DFT results

Bi substituting for As in BaHfAs2O8 (P-3) (1 in 6) was studied in PET-OMat-S (machine-learned potential), where its substitution energy equals 3.4 eV.

Zr4NiGe (I422) was studied in DFT (PBEsol), where its stiffness matrix element C33 equals 125.8 GPa, its stiffness matrix element C44 equals 54.86 GPa, its Hill-averaged Poisson ratio equals 0.383, its polycrystalline longitudinal sound velocity equals 4.755 km/s, its shear sound speed (polycrystalline) equals 2.068 km/s and its θ_D from elastic constants equals 262.4 K.

Within DFT (r2SCAN), an antimony-for-lead substitution in Cs2PbCrCl6 (#87) (1/4 substitution) (remark: doubtful: it includes the strain energy of another functional's geometry) is found to have a substitution energy of 2.0 eV.

Within BLYP, MgCdSSe (1 0 0) (#31) (film thickness 8.3 Å) is found to have a conduction band minimum below the vacuum level of 3.6 eV.

Within PET-MAD-S 1.6+D3(BJ) (machine-learned potential), Hg2Zn3S4Se (0 1 0) (#8) (film thickness 7.9 Å) is found to have a surface energy γ of 0.5 J m⁻².

Within rVV10, a nanosheet of RhTeBr (#156) (2L) (remark: doubtful) is found to have a conduction band minimum below the vacuum level of 4.2 eV.

SrAg3Al2 (#63) was studied in hybrid DFT (HSE06), where its electronic density of states near the Fermi level (within about 0.4 eV) equals 0.330 states/eV per atom.

Within hybrid DFT (HSE06), Ni3InAl2 (#123) (remark: doubtful: it includes the strain energy of another functional's geometry) is found to have a formation energy per atom of -0.5 eV per atom.

Ge substituting for Ga in Ti2Ru3Ga (P-3m1) (1 in 6) was studied in DFT (r2SCAN), where its electronic density of states near the Fermi level (within about 0.4 eV) equals 0.489 states/eV per atom.

Within DFT (r2SCAN), Hg2As3Br (#15) is found to have a theoretical widest DOS gap near the Fermi level E_F of 1.204 eV and a theoretical highest occupied to lowest unoccupied eigenvalue gap of 1.204 eV.

Within LDA+U, InMnF3 (#12) (remark: not the ground state) is found to have a magnetic moment of 1.0 μ_B/atom.

A neutral indium vacancy (site 4 of 5) in In7AlAs8 (#25) (32-site supercell) was studied in DFT (r2SCAN), where its average outward breathing displacement of the defect's nearest neighbours equals -0.240 Å and its maximum atomic displacement in the host lattice equals 0.394 Å.

TiIrPt2 (#123) was studied in r²SCAN-L, where its electronic density of states near the Fermi level (within about 0.4 eV) equals 0.527 states/eV per atom.

Within WC, Sr2As5P (#8) (remark: doubtful: it includes the strain energy of another functional's geometry) is found to have a ΔE_mix vs. C2/m SrP3 and C2/m SrAs3 of 8.804 meV/atom.

Within DFT (r2SCAN), a copper-for-beryllium substitution in BaBePH (#156) (1/9 substitution) (remark: doubtful: the moment doesn't fit the electron count, so bands are partly filled on this k-mesh) is found to have a total spin moment per cell of 0.500 μB and a largest local magnetic moment (spin contribution) of 0.123 μB.

Within PET-OMat-S (machine-learned potential), Fe6GaGe (#38) is found to have a volume of 12 A^3/atom.